DFT results

CsNaAu2 (P4/mmm) by DFT-PBE -> average DOS within approximately ±0.4 eV of the Fermi level 0.103 states/eV per atom
L21 Co2FeGe by DFT-PBE (remark: doubtful) -> average DOS within approximately ±0.4 eV of the Fermi level 0.699 states/eV per atom, spin polarisation near the Fermi level -42.32 %
BaLaSi4 (#191) by PW91 -> average DOS within approximately ±0.4 eV of the Fermi level 0.574 states/eV per atom
Pt (#225) by DFT-r2SCAN -> average DOS within approximately ±0.4 eV of the Fermi level 1.473 states/eV per atom
TiGeSi (#22) by revPBE -> average DOS within approximately ±0.4 eV of the Fermi level 0.376 states/eV per atom
ordered Mo0.5W0.5N (#156), SL with (m, n) = (2, 2) by DFT-r2SCAN -> average DOS within approximately ±0.4 eV of the Fermi level 0.343 states/eV per atom
MgCuSn (F-43m) by SCAN -> average DOS within approximately ±0.4 eV of the Fermi level 0.326 states/eV per atom
AgCu3Ni2AlSn (#25), SL with (m, n) = (1, 1) by r²SCAN+rVV10 -> average DOS within approximately ±0.4 eV of the Fermi level 0.447 states/eV per atom
ordered Zr0.5Ti0.5SeS (#164), SL with (m, n) = (2, 2) by rev-vdW-DF2 -> average DOS within approximately ±0.4 eV of the Fermi level 0.196 states/eV per atom
Ta3CN2 (#187) by DFT-PBEsol -> average DOS within approximately ±0.4 eV of the Fermi level 0.381 states/eV per atom
PtCoSi2 (#26) by WC -> average DOS within approximately ±0.4 eV of the Fermi level 0.264 states/eV per atom
TaNbCN (#143), SL with (m, n) = (2, 2) by DFT-PBE -> average DOS within approximately ±0.4 eV of the Fermi level 0.325 states/eV per atom
ZrWSn2Se4S4 (#12), SL with (m, n) = (1, 1) by MS2 -> average DOS within approximately ±0.4 eV of the Fermi level 0.415 states/eV per atom
CoNiSi2Ge2 (#166), SL with (m, n) = (4, 4) by DFT-PBE -> average DOS within approximately ±0.4 eV of the Fermi level 0.268 states/eV per atom
InSn (#156), SL with (m, n) = (4, 4) by DFT-PBE -> average DOS within approximately ±0.4 eV of the Fermi level 0.522 states/eV per atom
CrMoN2 (P3m1), 2 + 2 superlattice by DFT-r2SCAN -> average DOS within approximately ±0.4 eV of the Fermi level 0.508 states/eV per atom
ZrRu3C (#221) by MS2 -> average DOS within approximately ±0.4 eV of the Fermi level 0.332 states/eV per atom
Li2BSb (Fm-3m) by DFT (LDA) (remark: doubtful) -> average DOS within approximately ±0.4 eV of the Fermi level 0.237 states/eV per atom
ordered W0.75Mo0.25 (#131) by optB86b-vdW -> average DOS within approximately ±0.4 eV of the Fermi level 0.507 states/eV per atom
Hf2Zr2NbVN6 (#156), SL with (m, n) = (1, 1) by DFT-PBE (remark: not the ground state) -> average DOS within approximately ±0.4 eV of the Fermi level 0.456 states/eV per atom, spin polarisation near the Fermi level 11.86 %, maximum local spin moment 0.321 μB
TaSnC2 (#156), SL with (m, n) = (2, 2) by DFT-PBEsol -> average DOS within approximately ±0.4 eV of the Fermi level 0.239 states/eV per atom
YIrAl (#74) by WC -> average DOS within approximately ±0.4 eV of the Fermi level 0.628 states/eV per atom
Nb2MoWS2Se6 (Pmm2), 1 + 1 superlattice by r²SCAN+rVV10 -> average DOS within approximately ±0.4 eV of the Fermi level 0.410 states/eV per atom
Ti4Al2CN (#187), SL with (m, n) = (2, 2) by DFT-PBE -> average DOS within approximately ±0.4 eV of the Fermi level 0.443 states/eV per atom
Hf2Ti2CN (#119), SL with (m, n) = (1, 1) by DFT-r2SCAN -> average DOS within approximately ±0.4 eV of the Fermi level 0.479 states/eV per atom
ordered CdTe0.5Se0.5 (#129), SL with (m, n) = (2, 2) by PW91 (remark: doubtful) -> average DOS within approximately ±0.4 eV of the Fermi level 0.278 states/eV per atom
rock salt HfC (#225) by DFT (LDA) -> average DOS within approximately ±0.4 eV of the Fermi level 0.150 states/eV per atom
SrAl4 (#139) by AM05 -> average DOS within approximately ±0.4 eV of the Fermi level 0.290 states/eV per atom
CaAlIn (#74), SL with (m, n) = (1, 1) by WC -> average DOS within approximately ±0.4 eV of the Fermi level 0.489 states/eV per atom
rhombohedral NiSe by WC -> average DOS within approximately ±0.4 eV of the Fermi level 0.573 states/eV per atom
NiAuMgZn (#123), SL with (m, n) = (2, 2) by DFT-PBE -> average DOS within approximately ±0.4 eV of the Fermi level 0.420 states/eV per atom
FeHgSb2 (#164) by DFT-PBEsol -> average DOS within approximately ±0.4 eV of the Fermi level 0.794 states/eV per atom, spin polarisation near the Fermi level -53.64 %, maximum local spin moment 1.325 μB